Relaxed structures from a DFT study of CH2 adsorbed on Mo(110) precovered with 3.6 PF3 per nm²

They can include metastable forms and reference structures, such as a clean host or a free molecule. Learned potentials proposed many of the starting structures, and made any amorphous part.

A slab (CF12H2Mo64P4), relaxed in rev-vdW-DF2 with the first 32 atoms held:
83
Lattice="10.9074 0 0 -3.6358 10.2836 0 0 0 22.5" pbc="T T F"
Mo 0 0 6
Mo 2.727 0 6
Mo 5.454 0 6
Mo 8.181 0 6
Mo -0.909 2.571 6
Mo 1.818 2.571 6
Mo 4.545 2.571 6
Mo 7.272 2.571 6
Mo -1.818 5.142 6
Mo 0.909 5.142 6
Mo 3.636 5.142 6
Mo 6.363 5.142 6
Mo -2.727 7.713 6
Mo 0 7.713 6
Mo 2.727 7.713 6
Mo 5.454 7.713 6
Mo 0.909 1.285 8.226
Mo 3.636 1.285 8.226
Mo 6.363 1.285 8.226
Mo 9.089 1.285 8.226
Mo 0 3.856 8.226
Mo 2.727 3.856 8.226
Mo 5.454 3.856 8.226
Mo 8.181 3.856 8.226
Mo -0.909 6.427 8.226
Mo 1.818 6.427 8.226
Mo 4.545 6.427 8.226
Mo 7.272 6.427 8.226
Mo -1.818 8.998 8.226
Mo 0.909 8.998 8.226
Mo 3.636 8.998 8.226
Mo 6.363 8.998 8.226
Mo 0.005 0.021 10.443
Mo 1.803 2.559 10.45
Mo 7.295 2.597 10.448
Mo 0.932 5.16 10.441
Mo 3.652 5.156 10.446
Mo 1.811 10.28 10.414
Mo 2.726 0.001 10.488
Mo -0.91 2.576 10.46
Mo 4.544 2.571 10.49
Mo -1.807 5.139 10.477
Mo 6.37 5.142 10.489
Mo -2.727 7.714 10.492
Mo -0.008 7.702 10.456
Mo 2.726 7.718 10.481
Mo 5.448 7.698 10.461
Mo 4.531 10.262 10.454
Mo 0.926 1.276 12.633
Mo 3.601 1.285 12.63
Mo 6.342 1.258 12.637
Mo 9.074 1.293 12.629
Mo 5.485 3.84 12.62
Mo 0.031 3.855 12.634
Mo -0.891 6.41 12.633
Mo 1.827 6.418 12.599
Mo 4.549 6.427 12.626
Mo 7.318 6.382 12.624
Mo -1.857 9.034 12.615
Mo 3.627 9.009 12.618
Mo 8.183 3.824 12.66
Mo 2.727 3.864 12.656
Mo 0.877 8.937 12.674
Mo 6.312 8.981 12.658
C 9.779 2.752 14.085
H 9.723 1.689 14.528
P 6.086 7.975 14.736
P 0.109 8.264 14.771
P 6.239 1.137 14.992
H -1.06 3.352 15.013
P 2.806 3.986 15.008
F -0.566 6.746 15
F 4.777 7.032 15.093
F 7.138 6.814 15.226
F -1.131 8.989 15.507
F 4.844 1.074 15.761
F 4.205 4.054 15.767
F 2.143 5.216 15.774
F 3.282 10.207 15.77
F 6.883 2.292 15.872
F 2.156 2.843 15.898
F 1.015 8.162 16.07
F 6.08 8.738 16.126

A slab (CF12H2Mo64P4), relaxed in rev-vdW-DF2 with the first 32 atoms held:
83
Lattice="10.9074 0 0 -3.6358 10.2836 0 0 0 22.5" pbc="T T F"
Mo 0 0 6
Mo 2.727 0 6
Mo 5.454 0 6
Mo 8.181 0 6
Mo -0.909 2.571 6
Mo 1.818 2.571 6
Mo 4.545 2.571 6
Mo 7.272 2.571 6
Mo -1.818 5.142 6
Mo 0.909 5.142 6
Mo 3.636 5.142 6
Mo 6.363 5.142 6
Mo -2.727 7.713 6
Mo 0 7.713 6
Mo 2.727 7.713 6
Mo 5.454 7.713 6
Mo 0.909 1.285 8.226
Mo 3.636 1.285 8.226
Mo 6.363 1.285 8.226
Mo 9.089 1.285 8.226
Mo 0 3.856 8.226
Mo 2.727 3.856 8.226
Mo 5.454 3.856 8.226
Mo 8.181 3.856 8.226
Mo -0.909 6.427 8.226
Mo 1.818 6.427 8.226
Mo 4.545 6.427 8.226
Mo 7.272 6.427 8.226
Mo -1.818 8.998 8.226
Mo 0.909 8.998 8.226
Mo 3.636 8.998 8.226
Mo 6.363 8.998 8.226
Mo 1.806 2.548 10.446
Mo -0.901 2.598 10.449
Mo 0.014 7.711 10.407
Mo 2.732 0.001 10.477
Mo 5.454 0.022 10.459
Mo 10.895 0.001 10.475
Mo 7.264 2.549 10.454
Mo 4.532 2.574 10.486
Mo 0.917 5.146 10.485
Mo 6.364 5.127 10.477
Mo 9.071 5.143 10.463
Mo 3.637 5.164 10.454
Mo -2.71 7.716 10.466
Mo 2.723 7.719 10.48
Mo 5.475 7.699 10.491
Mo 4.536 10.267 10.451
Mo 0.898 1.282 12.604
Mo 6.359 1.305 12.609
Mo -0.029 3.824 12.636
Mo 5.472 3.839 12.601
Mo 8.166 3.828 12.626
Mo -0.892 6.439 12.588
Mo 1.789 6.441 12.646
Mo 4.549 6.408 12.606
Mo -1.826 8.982 12.588
Mo 0.916 8.999 12.636
Mo 3.657 8.988 12.586
Mo 6.38 8.991 12.623
Mo 3.596 1.304 12.656
Mo 9.105 1.254 12.659
Mo 2.717 3.865 12.652
Mo 7.29 6.394 12.805
C 9.011 5.223 14.08
H -1.126 5.929 14.556
P 8.407 1.201 14.883
P 2.268 4.419 14.866
P 6.343 6.681 14.922
P 0.527 9.516 14.882
H 8.684 4.678 14.985
F 6.824 1.476 15.209
F 1.908 5.988 15.199
F 4.739 6.868 15.153
F 3.801 0.774 15.272
F 1.015 3.833 15.668
F -0.69 8.872 15.691
F 4.853 10.176 15.783
F 6.772 7.843 15.914
F 8.946 2.216 15.984
F 3.316 4.264 16.044
F 6.49 5.495 15.97
F 1.614 9.324 16.019

A slab (CF12H2Mo64P4), relaxed in rev-vdW-DF2 with the first 32 atoms held:
83
Lattice="10.9074 0 0 -3.6358 10.2836 0 0 0 22.5" pbc="T T F"
Mo 0 0 6
Mo 2.727 0 6
Mo 5.454 0 6
Mo 8.181 0 6
Mo -0.909 2.571 6
Mo 1.818 2.571 6
Mo 4.545 2.571 6
Mo 7.272 2.571 6
Mo -1.818 5.142 6
Mo 0.909 5.142 6
Mo 3.636 5.142 6
Mo 6.363 5.142 6
Mo -2.727 7.713 6
Mo 0 7.713 6
Mo 2.727 7.713 6
Mo 5.454 7.713 6
Mo 0.909 1.285 8.226
Mo 3.636 1.285 8.226
Mo 6.363 1.285 8.226
Mo 9.089 1.285 8.226
Mo 0 3.856 8.226
Mo 2.727 3.856 8.226
Mo 5.454 3.856 8.226
Mo 8.181 3.856 8.226
Mo -0.909 6.427 8.226
Mo 1.818 6.427 8.226
Mo 4.545 6.427 8.226
Mo 7.272 6.427 8.226
Mo -1.818 8.998 8.226
Mo 0.909 8.998 8.226
Mo 3.636 8.998 8.226
Mo 6.363 8.998 8.226
Mo 7.288 2.588 10.442
Mo 3.641 5.147 10.412
Mo 9.094 5.122 10.44
Mo 0.929 5.164 10.446
Mo 1.803 10.271 10.45
Mo 4.532 10.267 10.448
Mo 2.718 0.006 10.488
Mo 10.903 0.004 10.48
Mo -0.91 2.574 10.463
Mo 1.795 2.55 10.457
Mo 4.547 2.574 10.491
Mo 6.361 5.146 10.485
Mo -2.724 7.71 10.491
Mo 0.009 7.729 10.459
Mo 2.736 7.711 10.479
Mo 5.463 7.727 10.458
Mo 3.606 1.301 12.628
Mo 6.352 1.26 12.637
Mo 9.09 1.304 12.622
Mo 5.489 3.85 12.625
Mo 0.038 3.862 12.649
Mo 8.186 3.853 12.643
Mo -0.86 6.445 12.645
Mo 1.831 6.41 12.613
Mo 7.31 6.394 12.607
Mo -1.859 9.045 12.627
Mo 0.916 8.986 12.617
Mo 3.632 9 12.607
Mo 6.34 9.019 12.642
Mo 0.949 1.293 12.652
Mo 2.734 3.871 12.658
Mo 4.587 6.479 12.676
C 9.72 2.802 14.083
H 9.669 1.733 14.518
P -0.662 7.425 14.738
P 5.315 7.132 14.793
P 6.104 1.109 14.974
H -1.157 3.397 15.015
P 2.706 3.981 15.014
F 6.019 8.633 15.02
F 0.654 8.323 15.137
F -1.7 8.615 15.196
F 4.657 1.042 15.646
F 6.509 6.383 15.57
F 4.065 4.036 15.84
F 2.002 5.194 15.769
F 3.075 10.151 15.767
F 6.7 2.237 15.917
F 2.018 2.823 15.859
F -0.735 6.655 16.122
F 4.371 7.269 16.061

A slab (CF12H2Mo64P4), relaxed in rev-vdW-DF2 with the first 32 atoms held:
83
Lattice="10.9074 0 0 -3.6358 10.2836 0 0 0 22.5" pbc="T T F"
Mo 0 0 6
Mo 2.727 0 6
Mo 5.454 0 6
Mo 8.181 0 6
Mo -0.909 2.571 6
Mo 1.818 2.571 6
Mo 4.545 2.571 6
Mo 7.272 2.571 6
Mo -1.818 5.142 6
Mo 0.909 5.142 6
Mo 3.636 5.142 6
Mo 6.363 5.142 6
Mo -2.727 7.713 6
Mo 0 7.713 6
Mo 2.727 7.713 6
Mo 5.454 7.713 6
Mo 0.909 1.285 8.226
Mo 3.636 1.285 8.226
Mo 6.363 1.285 8.226
Mo 9.089 1.285 8.226
Mo 0 3.856 8.226
Mo 2.727 3.856 8.226
Mo 5.454 3.856 8.226
Mo 8.181 3.856 8.226
Mo -0.909 6.427 8.226
Mo 1.818 6.427 8.226
Mo 4.545 6.427 8.226
Mo 7.272 6.427 8.226
Mo -1.818 8.998 8.226
Mo 0.909 8.998 8.226
Mo 3.636 8.998 8.226
Mo 6.363 8.998 8.226
Mo 2.719 0.006 10.408
Mo -0.909 2.575 10.419
Mo 6.374 5.169 10.445
Mo 4.53 10.261 10.445
Mo 5.453 0.005 10.476
Mo 10.903 0.004 10.489
Mo 1.807 2.562 10.482
Mo 4.551 2.572 10.458
Mo 7.277 2.582 10.486
Mo -1.81 5.141 10.487
Mo 3.62 5.121 10.454
Mo 0.924 5.155 10.464
Mo 0.004 7.712 10.48
Mo 2.734 7.71 10.476
Mo 5.466 7.73 10.455
Mo 8.174 7.703 10.454
Mo 0.936 1.296 12.627
Mo 3.637 1.291 12.613
Mo 9.095 1.303 12.643
Mo 2.728 3.875 12.628
Mo 5.452 3.877 12.629
Mo 8.153 3.87 12.63
Mo -0.923 6.429 12.618
Mo 4.544 6.446 12.646
Mo 7.28 6.429 12.615
Mo -1.801 9.004 12.639
Mo 0.923 9.008 12.591
Mo 3.626 9.028 12.619
Mo 6.344 9.024 12.616
Mo 6.34 1.269 12.652
Mo 0.054 3.901 12.679
Mo 1.822 6.429 12.666
C 4.867 2.361 14.078
H 3.893 1.916 14.515
P 0.713 4.612 14.802
P 8.767 1.818 14.898
P 5.164 6.448 14.899
H 5.359 2.671 15.019
F 1.437 6.105 15.031
P -1.909 8.998 14.999
F 8.175 3.299 15.256
F 6.747 6.311 15.265
F 1.841 3.845 15.651
F 7.599 9.169 15.741
F 7.725 1.029 15.808
F -1.43 7.722 15.817
F 4.908 7.702 15.839
F 4.676 5.343 15.928
F -1.116 10.077 15.856
F 9.936 1.858 15.969
F -0.282 4.814 16.025

A slab (CF12H2Mo64P4), relaxed in rev-vdW-DF2 with the first 32 atoms held:
83
Lattice="10.9074 0 0 -3.6358 10.2836 0 0 0 22.5" pbc="T T F"
Mo 0 0 6
Mo 2.727 0 6
Mo 5.454 0 6
Mo 8.181 0 6
Mo -0.909 2.571 6
Mo 1.818 2.571 6
Mo 4.545 2.571 6
Mo 7.272 2.571 6
Mo -1.818 5.142 6
Mo 0.909 5.142 6
Mo 3.636 5.142 6
Mo 6.363 5.142 6
Mo -2.727 7.713 6
Mo 0 7.713 6
Mo 2.727 7.713 6
Mo 5.454 7.713 6
Mo 0.909 1.285 8.226
Mo 3.636 1.285 8.226
Mo 6.363 1.285 8.226
Mo 9.089 1.285 8.226
Mo 0 3.856 8.226
Mo 2.727 3.856 8.226
Mo 5.454 3.856 8.226
Mo 8.181 3.856 8.226
Mo -0.909 6.427 8.226
Mo 1.818 6.427 8.226
Mo 4.545 6.427 8.226
Mo 7.272 6.427 8.226
Mo -1.818 8.998 8.226
Mo 0.909 8.998 8.226
Mo 3.636 8.998 8.226
Mo 6.363 8.998 8.226
Mo 5.444 0 10.41
Mo 1.797 2.548 10.447
Mo 0.919 5.163 10.447
Mo 4.522 10.263 10.435
Mo 2.729 0.001 10.483
Mo 10.886 0.001 10.478
Mo 4.541 2.565 10.489
Mo 7.289 2.589 10.453
Mo 9.995 2.572 10.464
Mo -1.819 5.143 10.49
Mo 6.362 5.116 10.461
Mo 3.65 5.158 10.451
Mo -2.712 7.727 10.463
Mo -0.01 7.698 10.456
Mo 2.72 7.714 10.479
Mo 5.466 7.702 10.481
Mo 0.912 1.297 12.645
Mo 3.606 1.291 12.633
Mo 9.062 1.29 12.635
Mo 0.002 3.844 12.626
Mo 5.49 3.832 12.618
Mo 2.728 3.883 12.632
Mo 1.82 6.428 12.61
Mo 4.521 6.44 12.616
Mo -1.836 9.026 12.587
Mo 3.64 9.005 12.592
Mo 6.344 9.041 12.627
Mo 6.356 1.267 12.656
Mo 8.137 3.848 12.668
Mo -0.882 6.408 12.663
Mo 7.301 6.397 12.651
Mo 0.869 8.947 12.674
C -0.633 2.339 14.085
H -0.608 3.415 14.51
P 6.561 6.984 14.768
P 0.212 8.285 14.813
P 6.509 1.091 15.003
H 10.274 1.759 15.026
P 3.018 3.842 14.969
F -0.525 6.803 15.044
F 5.034 6.656 15.229
F 6.452 8.57 15.172
F 4.481 3.856 15.613
F -0.912 9.059 15.656
F 3.676 10.173 15.684
F 2.448 2.636 15.832
F 5.202 0.943 15.896
F 7.184 2.256 15.85
F 2.427 5.01 15.872
F 1.213 8.091 16.031
F 7.229 6.538 16.131
